{"formula": "Li2InAlTe4", "sg": "I-4", "xc": "r²SCAN+rVV10", "basal-plane hole effective mass [mₑ]": 0.85, "c-axis hole mass mh,c [mₑ]": 0.73}
{"formula": "La₂MgFeC", "sg": "P4/mmm, no. 123", "xc": "r2SCAN", "C 2p orbital occupancy per atom": 3.4, "centre of gravity of the occupied C 2p states with respect to the Fermi energy [eV]": -2.48}
{"formula": "Ba₃Ni₄Ga₂", "sg": "C2/m, no. 12", "xc": "r2SCAN", "ΔHf [eV atom⁻¹]": -0.21}
{"formula": "AlB2-type GdB₂", "xc": "r2SCAN", "incompressibility [GPa]": 150}
{"formula": "Pb2US4", "sg": "Pbam", "xc": "r²SCAN+rVV10", "c-axis hole mass mh,c [mₑ]": 3.2, "hole effective mass along the a axis [mₑ]": 14, "mh* along b [mₑ]": 23}
{"formula": "CaTi₂TeO₈", "sg": "C2/m, no. 12", "xc": "r2SCAN", "me* (DOS) [mₑ]": 2.7, "NC (300 K) [cm^-3]": 1.1e+20, "gap to the next-higher conduction band [eV]": 0.67, "mh* [mₑ]": 2.1, "m*_DOS,h [mₑ]": 2.1, "hole effective density of states (Nv) at 300 K [cm^-3]": 7.5e+19}
{"formula": "CaYPd₂Ga₂", "sg": "P3̄m1, no. 164", "xc": "r2SCAN", "electric field gradient Vzz at Pd [×10²¹ V/m²]": 9.85, "Pd quadrupolar asymmetry parameter ηQ": 0.00, "abs(CQ) for Pd [MHz]": 157, "highest Pd NQR frequency [MHz]": 47.1, "electric field gradient Vzz at Ga [×10²¹ V/m²]": 14.3, "Ga quadrupolar asymmetry parameter ηQ": 0.00}
{"formula": "Rb₂Li₄Gd₄S₉", "sg": "C2/m, no. 12", "xc": "r2SCAN", "DOS-weighted average of E − E_VBM over occupied S 3p states [eV]": -1.45}
{"formula": "Y₃Fe₄Ge₄", "sg": "C2/m, no. 12", "xc": "r2SCAN", "Ge 4p orbital occupancy per atom": 3.3, "centre of gravity of the occupied Ge 4p states with respect to the Fermi energy [eV]": -3.03}
{"formula": "Ag₁₅In₄Sn", "sg": "P4/mmm, no. 123", "xc": "r2SCAN", "⟨ε2^inter⟩ (800–2500 nm)": 27}
{"formula": "Zn₂Mn₂Nb₂O₉", "sg": "P3̄c1, no. 165", "xc": "HSE06", "calculated minimum direct band gap [eV]": 3.45}
{"formula": "Ba₂Sc₂O₅", "sg": "Ima2, no. 46", "xc": "r2SCAN", "C11 [GPa]": 157, "C12 [GPa]": 89.4, "C13 [GPa]": 79.6, "C22 [GPa]": 177, "C23 [GPa]": 56.7, "C33 [GPa]": 184}
{"formula": "NaMnPaSe₄", "sg": "Imma, no. 74", "xc": "r²SCAN+rVV10 shifted to the HSE06 gap", "calculated E_onset − Eg [eV]": 0.05, "optical absorption edge at 10 μm⁻¹ (direct transitions only) [eV]": 2.22, "α at 589 nm (direct transitions only) [per μm]": 2.1, "limiting efficiency of a 0.5-micrometre-thick solar cell based on the direct absorption spectrum [%]": 21.3}
{"formula": "Heusler MgNi2In", "sg": "Fm-3m", "xc": "r2SCAN", "shortest Mg–Ni distance [Å]": 2.65, "shortest Ni–In distance [Å]": 2.65}
{"formula": "CaIrCuGe₂", "sg": "I4̄m2, no. 119", "xc": "r2SCAN", "C11 [GPa]": 169, "C12 [GPa]": 57.4, "C13 [GPa]": 82.1, "C33 [GPa]": 161, "C44 [GPa]": 49.7, "C66 [GPa]": 15.1}
{"formula": "YPt₂Ga₂", "sg": "I4/mmm, no. 139", "xc": "r2SCAN", "color coordinate L*": 82, "CIELAB a*": 6, "colour coordinate b*": 27, "CIE 1976 a,b chroma": 27}